the molybdenum (321) surface with adsorbed SiF (in-plane cell area 1.11 nm²) was studied in optB88-vdW//rev-vdW-DF2, where its mean formation energy per adsorbate (0.9 per nm², against HF(g), SiH4(g) and H2(g)) equals -2.91 eV, its mean formation energy per adsorbate (3.6 per nm², against HF(g), SiH4(g) and H2(g)) equals -2.78 eV, its mean formation energy per adsorbate (5.4 per nm², against HF(g), SiH4(g) and H2(g)) equals -2.70 eV, its mean formation energy per adsorbate (7.2 per nm², against HF(g), SiH4(g) and H2(g)) equals -2.57 eV, its mean formation energy per adsorbate (9.0 per nm², against HF(g), SiH4(g) and H2(g)) equals -2.48 eV and its mean formation energy per adsorbate (10.8 per nm², against HF(g), SiH4(g) and H2(g)) equals -2.39 eV.
An O atom (neighbours Ga at 1.91 Å (which has 4 O), Zn at 1.91 Å (4 O), In at 2.05 Å (3 O); 2.42 Å from the defect) at an O vacancy holding one H (charge 0; as H on metal; the missing O was bonded to 3 In and 1 Ga; nearest metals Ga at 1.9 Å, In at 2.3 Å, In at 2.5 Å, In at 2.8 Å and In at 2.9 Å) in InGaZnO4 in a low-density amorphous state at 5.53 g/cm³ was studied in DFT-r2SCAN (remark: not checked against measurements; a learned potential made the glass; this form is never the stable one in HSE06), where its isotropic ¹⁷O hyperfine coupling equals -30.4 MHz, its principal ¹⁷O hyperfine value (smallest in size) equals -16.3 MHz, its principal ¹⁷O hyperfine value (middle in size) equals -16.8 MHz and its principal ¹⁷O hyperfine value (largest in size) equals -58.1 MHz.
A Sb-for-N substitution (SbN) in alpha-gallium nitride (spin magnetic moments of 1 and 0 μB in charge states +1 and 0, respectively) was studied in DFT-r2SCAN (remark: such barriers missed their lab check, and real ones can be far lower), where its classical capture barrier from the configuration-coordinate curves (electron capture at charge +1) equals 0.87 eV, its Marcus capture barrier (electron capture at charge +1) equals 1.15 eV and its Marcus capture barrier (hole capture at charge 0) equals 0.01 eV.
Within PBE0-D3(BJ)//ωB97X-D3(BJ), the electron-induced loss of a singly charged nitrogen cation from gas-phase ClCN leaving neutral CCl and 2 free electrons (parent molecule: cyanogen chloride) is found to have a thermochemical threshold energy at 0 K of 22.58 eV.